DFT results

trigonal In6Sb5N in P31m, -3.6% biaxial strain parallel to (0001); rev-vdW-DF2; density of states within about 0.4 eV of the Fermi level 0.143 states/eV per atom
SnSi5C3Ge3 in Pm; DFT (r2SCAN) (remark: doubtful: it includes the strain energy of another functional's geometry); formation energy 0.3 eV/atom
hexagonal VInC2 in P6_3mc; DFT-PBE; hole mass (harmonic mean over directions) 0.691 m_e
rhombohedral SnZn2SiO6 in R3; rigid-ion Morse (force field) (remark: without LO-TO splitting); highest zone-center phonon 835 cm-1
orthorhombic TiHfSr2O6 in Amm2; DFT-PBEsol; electron effective mass 2.17 m_e
RbLaAsCl in R3m, +1% biaxial strain in the (0001) plane, other dimensions held; PBE+D3(BJ); energy relative to the unstrained cell 1.538 meV/atom; mean in-plane stress, positive in tension 0.721 GPa
orthorhombic Zn5Mg3O8 in Imm2, ε_biax = +1.5% in the (010) plane, all other strains zero; rigid-ion Morse (force field); energy relative to the unstrained cell 5.221 meV/atom; mean in-plane stress, positive in tension 4.359 GPa
Li2NiInF7 in Imma; PBE+U; magnetic moment 0.0 μB/atom